Simulation summary

Calculations on a single titanium adatom at an A-type step, with its square microfacet, on Hf(0001) with transition-state theory on RPBE with PBEsol's prefactor (remark: the same calculation in r2SCAN+rVV10 missed its lab check on barriers; the slab's magnetism may be an artefact; the prefactor is assumed, and may be tenfold off) yield a rate per path of descending the step by exchange (25 °C) of 0.18 s⁻¹, a rate per path of descending the step by exchange (100 °C) of 74 s⁻¹, a rate per path of descending the step by exchange (250 °C) of 71000 s⁻¹ and a rate per path of descending the step by exchange (400 °C) of 3.2e+06 s⁻¹. With transition-state theory on PBEsol, we obtain for a single Mo adatom at a close-packed step, with Ni in every second site of its edge, of Mo(110) (remark: the same calculation in r2SCAN+rVV10 missed its lab check on barriers; the adatom is metastable, as it's lower once it enters or rearranges the surface; the added element's arrangement is assumed; the prefactor is assumed, and may be tenfold off) a rate per path of descending the step by exchange (25 °C) of 2.3e+06 s⁻¹, a rate per path of descending the step by exchange (100 °C) of 3.6e+07 s⁻¹, a rate per path of descending the step by exchange (250 °C) of 8.5e+08 s⁻¹ and a rate per path of descending the step by exchange (400 °C) of 4.8e+09 s⁻¹. With transition-state theory on RPBE with PBEsol's prefactor, we obtain for an isolated Ru adatom at the A step of stepped Ru(0001), the step having a square microfacet and Sn in every third edge site (remark: the same calculation in r2SCAN+rVV10 missed its lab check on barriers; the adatom is metastable, as it's lower once it enters or rearranges the surface; functionals disagree on its spin; the added element's arrangement is assumed; the prefactor is assumed, and may be tenfold off) a rate per path of descending the step by exchange (25 °C) of 71000 s⁻¹, a rate per path of descending the step by exchange (100 °C) of 2.5e+06 s⁻¹, a rate per path of descending the step by exchange (250 °C) of 1.4e+08 s⁻¹ and a rate per path of descending the step by exchange (400 °C) of 1.3e+09 s⁻¹. With transition-state theory on RPBE with r2SCAN+rVV10's prefactor, we obtain for isolated Ni(ads) at step B (triangular microfacet) of Al(111) (remark: the same calculation in r2SCAN+rVV10 missed its lab check on barriers; the adatom is metastable, as it's lower once it enters or rearranges the surface; the prefactor is assumed, and may be tenfold off; only a scale, as the barrier is under 3 kT) a rate per path of descending the step by exchange (25 °C) of 1.3e+12 s⁻¹, a rate per path of descending the step by exchange (100 °C) of 1.6e+12 s⁻¹, a rate per path of descending the step by exchange (250 °C) of 2e+12 s⁻¹ and a rate per path of descending the step by exchange (400 °C) of 2.2e+12 s⁻¹. With transition-state theory on r2SCAN+rVV10 with PBEsol's prefactor, we obtain for isolated Fe(ads) at step B (triangular microfacet) of Rh(111) (remark: this method missed its lab check on barriers; the slab's magnetism may be an artefact; the prefactor is assumed, and may be tenfold off) a rate per path of descending the step by exchange (25 °C) of 1.7e+06 s⁻¹, a rate per path of descending the step by exchange (100 °C) of 3.1e+07 s⁻¹, a rate per path of descending the step by exchange (250 °C) of 8.1e+08 s⁻¹ and a rate per path of descending the step by exchange (400 °C) of 4.9e+09 s⁻¹. With transition-state theory on r2SCAN+rVV10, we obtain for a single manganese adatom at an A-type step, with its square microfacet, on Zn(0001) (remark: this method missed its lab check on barriers; the adatom is metastable, as it's lower once it enters or rearranges the surface; the prefactor is assumed, and may be tenfold off) a rate per path of descending the step by exchange (25 °C) of 1.2e+11 s⁻¹. Calculations on isolated Sb(ads) at step B (triangular microfacet) of Ti(0001) with transition-state theory on PBEsol (remark: the same calculation in r2SCAN+rVV10 missed its lab check on barriers; the prefactor is assumed, and may be tenfold off; only a scale, as the barrier is under 3 kT) yield a rate per path of descending the step by exchange (25 °C) of 1.5e+12 s⁻¹, a rate per path of descending the step by exchange (100 °C) of 1.6e+12 s⁻¹, a rate per path of descending the step by exchange (250 °C) of 1.7e+12 s⁻¹ and a rate per path of descending the step by exchange (400 °C) of 1.7e+12 s⁻¹. Calculations on a single Mg adatom at a close-packed step of V(110) with transition-state theory on r2SCAN+rVV10 with PBEsol's prefactor (remark: this method missed its lab check on barriers; the search for paths was incomplete; a saddle lies slightly off the traced path; the program warned about an electronic state; the prefactor is assumed, and may be tenfold off) yield a rate per path of descending the step by exchange (25 °C) of 0.0016 s⁻¹, a rate per path of descending the step by exchange (100 °C) of 1.7 s⁻¹, a rate per path of descending the step by exchange (250 °C) of 4600 s⁻¹ and a rate per path of descending the step by exchange (400 °C) of 370000 s⁻¹.